Relaxed structures from a DFT study of Hf on Zr's site next to N on O's site in ZrO2 (P21/c); on the O site with 3 Zr at a mean 2.09 Å

They can include metastable forms, forms that only their symmetry keeps from distorting, and reference structures, such as a clean host or a free molecule. Many lattices were held, and may come from another functional. Learned potentials proposed many of the starting structures, and made any amorphous part.

A supercell with the defect (1 Hf, 1 N, 95 O and 47 Zr atoms, net moment 1 μB), relaxed in HSE06:
144
Lattice="-4.2917 -10.4497 -5.2508 4.2917 -10.4497 5.2508 -11.1685 5.2249 5.2802" pbc="T T T"
Zr -3.381 -10.227 -3.722
O -4.953 -9.106 -2.744
O -4.497 -11.79 -2.5
O -4.498 -6.567 -2.499
O -2.622 -14.78 -1.83
O -7.781 -9.563 -1.807
O -2.618 -9.552 -1.833
O -2.616 -4.322 -1.834
Zr -6.064 -10.67 -1.514
Zr -6.06 -5.445 -1.518
Zr -3.817 -13.282 -1.097
Zr -8.969 -8.059 -1.083
Zr -3.816 -8.059 -1.097
O -2.112 -17.399 -0.797
O -7.257 -12.169 -0.781
O -2.109 -12.163 -0.79
O -12.401 -6.948 -0.77
O -7.255 -6.942 -0.784
O -2.106 -6.94 -0.788
O -0.208 -19.653 -0.117
O -5.384 -14.394 -0.115
O -0.231 -14.415 -0.124
O -10.533 -9.183 -0.101
O -5.383 -9.178 -0.116
O -0.224 -9.184 -0.125
O -10.533 -3.957 -0.103
O -5.376 -3.951 -0.117
O -0.226 -3.958 -0.125
O -4.928 -11.715 0.132
O -10.077 -6.494 0.147
O -4.927 -6.491 0.13
O -3.052 -13.955 0.797
O -8.205 -8.728 0.814
O -3.054 -8.734 0.796
O -13.348 -3.511 0.823
O -8.203 -3.507 0.812
O -3.046 -3.503 0.794
Zr -1.35 -18.073 1.102
Zr -6.492 -12.84 1.113
Zr -1.34 -12.841 1.101
Zr -11.642 -7.617 1.126
Zr -6.491 -7.614 1.113
Zr -1.344 -7.617 1.108
Zr -11.644 -2.392 1.127
Zr -6.491 -2.389 1.112
Zr -1.338 -2.384 1.103
Zr 0.906 -15.456 1.524
Zr -4.246 -15.445 1.541
Zr -9.396 -10.227 1.546
Zr -4.246 -10.228 1.534
Zr 0.917 -10.237 1.515
Zr -9.398 -5.003 1.548
Zr -4.248 -5 1.53
Zr 0.907 -5.002 1.526
Zr -4.247 0.227 1.54
O -2.528 -16.558 1.835
O -7.687 -11.347 1.848
O -2.534 -11.349 1.842
O -7.685 -6.116 1.848
O -2.54 -6.117 1.84
O -2.534 -0.889 1.84
O -12.839 -6.124 1.861
O -7.686 -0.899 1.854
O -5.812 -14.33 2.519
O -0.654 -14.323 2.507
O -10.965 -9.112 2.528
O -5.812 -9.106 2.512
O -0.683 -9.103 2.507
O -10.962 -3.883 2.528
O -5.814 -3.881 2.515
O -0.66 -3.874 2.505
O -5.817 1.344 2.523
O -5.359 -17.017 2.77
O -10.512 -11.804 2.772
O -5.357 -11.793 2.764
O -0.192 -11.779 2.756
O -10.509 -6.571 2.772
O -5.356 -6.567 2.758
O -0.216 -6.551 2.756
O -10.51 -1.349 2.778
O -5.358 -1.344 2.765
O -8.637 -14.782 3.439
O -3.48 -14.776 3.432
O -8.635 -9.562 3.436
O -3.485 -9.556 3.429
O -3.486 -4.323 3.425
O -8.63 0.885 3.439
N 1.706 -9.548 3.452
O -8.639 -4.333 3.452
Zr -6.922 -15.895 3.749
Zr -6.923 -10.675 3.743
Zr -1.77 -10.666 3.732
Zr -6.923 -5.449 3.744
Zr -1.784 -5.433 3.736
Zr -6.92 -0.227 3.748
Zr -12.08 -10.678 3.754
Zr -12.075 -5.451 3.752
Zr -12.078 -0.223 3.755
Zr -9.828 -13.289 4.184
Zr -4.676 -13.282 4.169
Zr 0.482 -13.277 4.154
Zr -9.832 -8.066 4.175
Zr -4.676 -8.059 4.161
Zr 0.426 -8.017 4.171
Zr -9.833 -2.833 4.18
Zr -4.68 -2.831 4.167
Zr -9.817 2.375 4.175
O -8.118 -12.168 4.483
O -2.966 -12.164 4.472
O 2.192 -12.139 4.457
O -8.114 -6.953 4.47
O -2.965 -6.942 4.469
O -8.118 -1.723 4.488
O -6.236 -9.187 5.139
O -1.103 -9.177 5.142
O -6.244 -3.956 5.15
O -10.947 -11.727 5.402
O -5.787 -11.723 5.396
O -0.634 -11.713 5.383
O -10.945 -6.515 5.393
O -5.785 -6.494 5.384
O -0.656 -6.471 5.399
O -10.942 -1.273 5.408
O -5.787 -1.271 5.395
O -10.928 3.942 5.399
O -9.062 -8.748 6.06
O -3.917 -8.73 6.063
O 1.203 -8.695 6.09
O -9.065 -3.506 6.098
O -3.911 -3.51 6.058
O -9.059 1.71 6.07
Zr -7.349 -7.627 6.365
Zr -2.208 -7.614 6.374
Zr -7.349 -2.391 6.381
Zr -5.104 -10.232 6.793
Zr -5.104 -5.008 6.791
O -8.552 -11.35 7.114
O -8.521 -6.144 7.103
O -3.392 -6.115 7.1
O -8.549 -0.895 7.11
O -6.671 -9.119 7.775
O -6.685 -3.902 7.788
O -6.179 -6.589 8.012
Hf -7.718 -5.483 9.001
